DFT results

Crystal & Symmetry & Theory & Bare plasma frequency ω$_{pl}$ [eV] & Root-mean-square Fermi velocity [×10⁵ m/s] & Resistivity–mean free path product (ρλ) [×10⁻¹⁶ Ω m²] & Lowest plasma frequency ω$_{p}$ [eV] & ω$_{p}$,max [eV] & Resistivity scaling figure of merit ρλ for the best axis [×10⁻¹⁶ Ω m²] \\
\hline
orthorhombic TaCoNiPt & Pmmm & DFT-r2SCAN & 2.76 & 4.59 & 34.5 & 2.55 & 3.01 & 30.5 \\
tetragonal V$_{4}$FeRu$_{5}$ & P4/mmm & DFT-r2SCAN & 4.27 & 3.25 & 9.85 & 3.46 & 4.62 & 8.38 \\
rhombohedral La$_{2}$Rh$_{7}$ & R$\bar{3}$m & DFT-r2SCAN & 3.38 & 2.95 & 13.8 & 2.33 & 3.80 & 11.4 \\
Fe2Ni2Pd3 & C2/m & DFT-r2SCAN & 5.03 & 4.10 & 12.5 & 4.78 & 5.45 & 11.8 \\